Computed values

1. [RhCl3(H2O)3](aq), singlet octahedral complex: B3LYP-D4/C-PCM with no outer waters highest harmonic wavenumber 3778 cm-1
2. [GaBr2(H2O)4]⁺ cation in water, singlet octahedral complex: B3LYP-D4/C-PCM with no outer waters highest harmonic wavenumber 3786 cm-1
3. [Mn(C6H6O7)(H2O)3](aq), octahedral, sextet, ligand bound by 1 alcohol OH and 2 carboxyl O, protonated at carboxyl O and coordinated alcohol O; ligand, in any protonation state: citrate: B3LYP-D4/C-PCM with no outer waters highest harmonic wavenumber 3830 cm-1
4. [Ga(C3H2O4)3]3− in water, octahedral, singlet, ligand bound by 6 carboxyl O; ligand, in any protonation state: malonate: B3LYP-D4/C-PCM with no outer waters highest harmonic wavenumber 3162 cm-1
5. aqueous [Pt(C3H4N2)(OH)4(H2O)], octahedral, singlet, ligand bound by 1 ring N, protonated at ring N; ligand, in any protonation state: imidazole: B3LYP-D4/C-PCM with no outer waters highest harmonic wavenumber 3781 cm-1
6. [Sn(C2HO4)(H2O)3]⁺ cation in water, roughly square pyramidal, singlet, ligand bound by 2 carboxyl O, protonated at carboxyl O; ligand, in any protonation state: oxalate: B3LYP-D4/C-PCM with no outer waters highest harmonic wavenumber 3819 cm-1
7. aqueous [Fe(C2H8N2)(OH)(H2O)3]⁺, distorted octahedral, quintet, ligand bound by 2 amine N; ligand, in any protonation state: ethylenediamine: B3LYP-D4/C-PCM with no outer waters highest harmonic wavenumber 3836 cm-1
8. [Ce(C4H2O4)(H2O)8]⁺ cation in water, capped square antiprismatic, doublet, ligand bound by 1 carboxyl O; ligand, in any protonation state: maleate: B3LYP-D4/C-PCM with no outer waters highest harmonic wavenumber 3841 cm-1